Simulation summary

At the BLYP level, aluminium arsenate [F-43m, #216] (remark: doubtful) shows a directionally averaged hole effective mass (harmonic mean) of 1.851 m₀.

According to MGGAC, BeCd4Se5 [I-4] has a directionally averaged hole effective mass (harmonic mean) of 0.388 m₀.

According to DFT (r2SCAN), ScAlTe3 [P2_1/m, #11] (remark: doubtful) has a directionally averaged hole effective mass (harmonic mean) of 1.054 m₀.

At the TASK level, PbAg2S2 [P-3m1, #164] shows a directionally averaged hole effective mass (harmonic mean) of 0.921 m₀.

At the DFT (r2SCAN) level, InAl7N5P3 [Pm, #6] (remark: doubtful) shows a directionally averaged hole effective mass (harmonic mean) of 0.484 m₀.

According to DFT-PBEsol, YSi2NbO8 [I-4, #82] has a directionally averaged hole effective mass (harmonic mean) of 1.499 m₀, a Hill-averaged shear modulus GH of 97.80 GPa, a VRH-averaged elastic modulus E of 256.1 GPa, an elastic stiffness c11 of 407.8 GPa and an elastic stiffness c12 of 184.9 GPa.

According to WC, Na2ScInI6 [R3, #146] (remark: doubtful) has a directionally averaged hole effective mass (harmonic mean) of 1.316 m₀.

At the DFT (LDA) level, CsRbLa2O4 [P-6m2] shows a directionally averaged hole effective mass (harmonic mean) of 1.480 m₀.

At the DFT-PBEsol level, scandium vanadate [C2/m, #12] (remark: doubtful: two programs disagree under PBEsol) shows a directionally averaged hole effective mass (harmonic mean) of 2.825 m₀.

At the DFT (LDA) level, Bi4SSe3Te2 [R3m] shows a directionally averaged hole effective mass (harmonic mean) of 0.512 m₀.

At the SOGGA level, CsBi2F7 [Cmmm, #65] shows a directionally averaged hole effective mass (harmonic mean) of 0.790 m₀, a Hill-averaged shear modulus GH of 17.86 GPa, a VRH-averaged elastic modulus E of 47.91 GPa, a ν_VRH of 0.342 and a longitudinal wave velocity of the polycrystalline aggregate of 3.562 km s⁻¹.

According to DFT (r2SCAN), Ga2Al3As3Sb2 [Imm2, #44] has a directionally averaged hole effective mass (harmonic mean) of 0.188 m₀.

According to DFT (LDA), CuAl2Se3I [Cm, #8] has a directionally averaged hole effective mass (harmonic mean) of 0.949 m₀.

At the DFT (r2SCAN) level, Rb2ZrClI4Br [I4mm, #107] (remark: doubtful) shows a directionally averaged hole effective mass (harmonic mean) of 0.874 m₀.

According to DFT-PBEsol, Ba2SrLa3N3O3 [Cm, #8] (remark: doubtful: it relaxed to a cell whose proportions differ from the given one's by over 8%) has a directionally averaged hole effective mass (harmonic mean) of 1.034 m₀, a Hill-averaged shear modulus GH of 19.87 GPa, a VRH-averaged elastic modulus E of 55.76 GPa, a Γ-point frequency of the computational cell's topmost phonon branch of 448.8 cm-1, an excess enthalpy over a mechanical mixture of R3m BaLaNO and R3m SrLaNO of 2.621 meV/atom and a ν_VRH of 0.403.

According to DFT (r2SCAN), Zn2GeSiN4 [I-42m] has a directionally averaged hole effective mass (harmonic mean) of 1.265 m₀.

According to WC, CsRb3Se2 [P-4m2] has a directionally averaged hole effective mass (harmonic mean) of 2.034 m₀, a Hill-averaged shear modulus GH of 6.42 GPa, a VRH-averaged elastic modulus E of 16.80 GPa, an elastic stiffness c11 of 22.97 GPa and an elastic stiffness c12 of 11.90 GPa.

At the MS-B86bl level, Cs4Zn2SnSi [Amm2] shows a directionally averaged hole effective mass (harmonic mean) of 0.923 m₀.

At the rVV10 level, In2SnF4 [I4/mmm, #139] shows a directionally averaged hole effective mass (harmonic mean) of 1.326 m₀, a Hill-averaged shear modulus GH of 14.75 GPa, a VRH-averaged elastic modulus E of 37.82 GPa, an elastic stiffness c11 of 51.18 GPa and an elastic stiffness c12 of 32.88 GPa.

According to v2-sregTM, Sc2InGaO6 [P-3m1, #164] has a directionally averaged hole effective mass (harmonic mean) of 0.739 m₀.

According to AM05, Sr2ZnO2Br2 [C2/m] has a directionally averaged hole effective mass (harmonic mean) of 1.671 m₀.

According to r²SCAN+D3(BJ), ZnAsSe2S [P-1] (remark: doubtful) has a directionally averaged hole effective mass (harmonic mean) of 0.839 m₀.

At the r²SCAN+D3(BJ) level, Zn3NF3 [Pm-3m, #221] shows a directionally averaged hole effective mass (harmonic mean) of 0.740 m₀.

At the DFT-PBEsol level, Sn2Ge2RuP4 [P1, #1] shows a directionally averaged hole effective mass (harmonic mean) of 1.288 m₀, a Hill-averaged shear modulus GH of 61.31 GPa, a VRH-averaged elastic modulus E of 152.5 GPa, a Γ-point frequency of the computational cell's topmost phonon branch of 384.5 cm-1, an excess enthalpy over a mechanical mixture of P1 Ge4RuP4 and P1 Sn4RuP4 of 33.39 meV/atom and a ν_VRH of 0.244.

According to DFT (r2SCAN), LaInSe2 [R3m, #160] has a directionally averaged hole effective mass (harmonic mean) of 0.344 m₀.

According to DFT (r2SCAN), AlGa2PSb2 [I-4m2] has a directionally averaged hole effective mass (harmonic mean) of 0.153 m₀.

According to DFT (r2SCAN), Sc2In3AlN6 [Cmmm, #65] has a directionally averaged hole effective mass (harmonic mean) of 0.540 m₀.

According to WC, RbAu3Te2 [P-3m1] has a directionally averaged hole effective mass (harmonic mean) of 0.530 m₀.

According to DFT-PBEsol, CaAl2SiGeO8 [P3, #143] (remark: doubtful) has a directionally averaged hole effective mass (harmonic mean) of 5.452 m₀.

According to DFT-PBEsol, KRbCaZn2Se4 [Cm, #8] (remark: doubtful) has a directionally averaged hole effective mass (harmonic mean) of 0.723 m₀.

According to DFT-PBEsol, Ba2Bi2O2TeS2 [C2/m, #12] (remark: doubtful) has a directionally averaged hole effective mass (harmonic mean) of 0.564 m₀.

According to OFR2, Pb2AlNbO6 [Fm-3m, #225] has a directionally averaged hole effective mass (harmonic mean) of 0.439 m₀.